{"compound": "MgPb7Se8", "space_group": "P-1, #2", "system": "V_Se^0 defect (site 2 of 4), supercell size: 32 atoms", "method": "DFT-HSE06", "calculated widest band gap in the vicinity of the Fermi level [eV]": 0.664, "calculated gap between the highest occupied and lowest unoccupied levels [eV]": 0.664}
{"compound": "Li2O", "space_group": "Fm-3m, #225", "method": "PBEsol0", "calculated widest band gap in the vicinity of the Fermi level [eV]": 7.271, "calculated gap between the highest occupied and lowest unoccupied levels [eV]": 7.271, "measured": "band gap 8.0 eV (single crystal)"}
{"compound": "davemaoite (CaO3Si)", "space_group": "Pm-3m, #221", "system": "Y_Ca defect, 12.5% Y doping", "method": "DD-RSH-CAM", "remark": "doubtful: the cell's symmetry or starting geometry may have kept it from a lower structure", "calculated widest band gap in the vicinity of the Fermi level [eV]": 6.395}
{"compound": "O4SiZn2-V", "space_group": "Imma, #74", "system": "Mn_Si defect, 1/4 substitution", "method": "DFT-HSE06", "remark": "doubtful", "calculated widest band gap in the vicinity of the Fermi level [eV]": 2.145, "measured": "undoped O4SiZn2 (willemite, R-3): band gap 5.4 eV"}
{"compound": "Cd4S3Te3Zn2", "space_group": "P1, #1", "system": "V_Cd^0 defect (site 2 of 4), supercell size: 24 atoms", "method": "DFT-HSE06", "remark": "doubtful: the run may have ended in a false, metastable or unconverged electronic or spin state", "calculated widest band gap in the vicinity of the Fermi level [eV]": 1.082, "calculated gap between the highest occupied and lowest unoccupied levels [eV]": 0.000}
{"compound": "Ca4PBr5", "space_group": "C2/m", "system": "Sb substituting for P, 1 in 4", "method": "DFT-r2SCAN", "calculated widest band gap in the vicinity of the Fermi level [eV]": 2.197, "calculated gap between the highest occupied and lowest unoccupied levels [eV]": 2.197}
{"compound": "Ba3Sb3Y", "space_group": "C2/c, #15", "system": "Ca_Ba defect (4-fold site), 1/12 substitution", "method": "DFT-r2SCAN", "calculated widest band gap in the vicinity of the Fermi level [eV]": 0.603, "calculated gap between the highest occupied and lowest unoccupied levels [eV]": 0.603}
{"compound": "Be3S3SeZn", "space_group": "R3m, #160", "system": "Te_Se defect, 1/4 substitution", "method": "MN15", "calculated widest band gap in the vicinity of the Fermi level [eV]": 3.163, "calculated gap between the highest occupied and lowest unoccupied levels [eV]": 3.163}